{"compound": "CH3CH* fragmentation step giving CH3* + CH* on an Ru(10-11) slab", "method": "optB88-vdW//rev-vdW-DF2", "remark": "not checked against measurements", "reaction energy for separately adsorbed reactants and products [eV]": -0.82}
{"compound": "bare TiN(100)", "system": "reaction MeSO3H → O3SMe* + H* (by O-H scission, with the H going to the surface's N; MeSO3H = methanesulfonic acid), 1.16 nm² cell", "method": "RPBE//r2SCAN+rVV10", "remark": "not checked against measurements; its electronic state is in doubt", "ΔE_rxn (separated reactants → adsorbed products) [eV]": -1.09}
{"compound": "reaction Al(EtCp)(CH3)* → Al(EtCp)* + CH3* on Al/Co-terminated CoAl(110)", "method": "optB88-vdW//rev-vdW-DF2", "remark": "this method puts whole depositions too far uphill", "reaction energy for separately adsorbed reactants and products [eV]": 0.08}
{"compound": "the reaction Ti(CH3CH(CH3)O)4* → Ti(CH3CH(CH3)O)3(CH3C(CH3)O)* + H* on Al-terminated Al3Ti(110)", "method": "RPBE//rev-vdW-DF2", "remark": "this method puts whole depositions too far uphill", "reaction energy for separately adsorbed reactants and products [eV]": 0.74}
{"compound": "reaction Mo(C6H6)* + O* → Mo(cyclo[CCHCHCHCHCH])* + OH* on Mo(321)", "method": "RPBE//rev-vdW-DF2", "remark": "this method puts whole depositions too far uphill", "reaction energy for separately adsorbed reactants and products [eV]": 0.29}
{"compound": "CH2CH(CH2)O + O → CH2CH(CH)O + OH reaction with all species adsorbed on Ir(111)", "method": "optB88-vdW//rev-vdW-DF2", "remark": "not checked against measurements", "reaction energy for separately adsorbed reactants and products [eV]": 0.77}
{"compound": "amorphous HfO2 with 6.7 OH per nm²", "system": "reaction C4H12NSi* + H2O → C4H13NOSi + H* at a full inhibitor layer of bis(dimethylamino)dimethylsilane (bound by SiMe2(NMe2)2 + H* → SiC4H12N* + C2H7N; 1.7 per nm²), 1.19 nm² cell", "method": "optB88-vdW//r2SCAN+rVV10", "remark": "r2SCAN+rVV10 missed its lab check on layers' densities and losses; one patch of a glass that a learned potential made", "ΔE_rxn (separated reactants → adsorbed products) [eV]": 0.39, "ΔE, separated reactants → separated products [eV]": 1.13, "energy cost of desorbing the volatile by-product [eV]": 0.74}
{"compound": "I abstraction from SiIN(C(CH3)(NCH3))(CH3)* by the Si-terminated CoSi2(111) surface to give SiN(C(CH3)(NCH3))(CH3)* and I*", "method": "optB88-vdW//rev-vdW-DF2", "remark": "not checked against measurements", "reaction energy for separately adsorbed reactants and products [eV]": -0.21}
{"compound": "hydrogenated amorphous silicon, with 10% H (modelled as H12Si108)", "system": "reaction Si-Si + HF → Si-F + H-Si of one molecule with one Si-Si bond, lowest found in a search over such bonds", "method": "PBE0-D3(BJ) on r2SCAN+rVV10 geometries", "remark": "the same calculation in r2SCAN+rVV10 missed its lab check on reaction energies; a learned potential made the glass; some cells of the glass have a lower form", "overall reaction energy from the free gas molecule and guest-free glass to the product (negative if downhill) [eV]": -2.19}
{"compound": "clean Cu(111)", "system": "reaction HfCpCl3 → Hf(C5H5)Cl2* + Cl* (HfCpCl3 = trichloro(cyclopentadienyl)hafnium) at a full inhibitor layer of butanethiol (bound by BuSH → C4H9S* + ½ H2; 6.1 per nm²), less one molecule per cell,, 1.48 nm² surface unit cell", "method": "rev-vdW-DF2//r2SCAN+rVV10", "remark": "not checked against measurements; a product has no bond to the surface, and might desorb", "ΔE_rxn (separated reactants → adsorbed products) [eV]": 1.08}
{"compound": "Cl transfer from adsorbed TiCl4 to the Si/Ti-terminated C54-TiSi2(131) surface (unit cell with a < b < c) to give TiCl3* and Cl*", "method": "RPBE//rev-vdW-DF2", "remark": "this method puts whole depositions too far uphill", "reaction energy for separately adsorbed reactants and products [eV]": -1.45}
{"compound": "the reaction SiHI* → SiH* + I* on Si-terminated hexagonal MoSi2(10-11)", "method": "RPBE//rev-vdW-DF2", "remark": "not checked against measurements; the surface itself rearranges", "reaction energy for separately adsorbed reactants and products [eV]": -0.58}
{"compound": "the reaction Ir(CH3C(CH2)CH3)(CO)3* → Ir(CO)3* + CH3C(CH2)CH3* on Al/Ir-terminated IrAl(110)", "method": "rev-vdW-DF2", "remark": "this method puts whole depositions too far uphill", "reaction energy for separately adsorbed reactants and products [eV]": -0.53}
{"compound": "non-crystalline SiO2 with 4.1 surface OH groups per square nanometer", "system": "reaction O-H* + SiH(NMe2)3 → O-SiH(NMe2)2* + HNMe2 (SiH(NMe2)3 = tris(dimethylamino)silane) at a full inhibitor layer of (dimethylamino)trimethylsilane (bound by SiMe3(NMe2) + H* → SiC3H9* + C2H7N; 2.8 per nm²), less one molecule per cell,, 1.45 nm² surface unit cell", "method": "optB88-vdW//r2SCAN+rVV10", "remark": "not checked against measurements; one patch of a glass that a learned potential made; the slab has a lower form", "ΔE, separated reactants → separated products [eV]": -1.06}
{"compound": "splitting of surface-bound CH3C(CH2)(CH3)NH2 into surface-bound CH3C(CH2)2NH2 and one hydrogen adatom on the (001) face of beta-Mo2N terminated by molybdenum and nitrogen", "method": "rev-vdW-DF2", "remark": "not checked against measurements", "reaction energy for separately adsorbed reactants and products [eV]": -0.38}
{"compound": "BH3 + Cl → BH2 + HCl reaction with all species adsorbed on Co(0001)", "method": "RPBE//rev-vdW-DF2", "remark": "not checked against measurements", "reaction energy for separately adsorbed reactants and products [eV]": 1.59}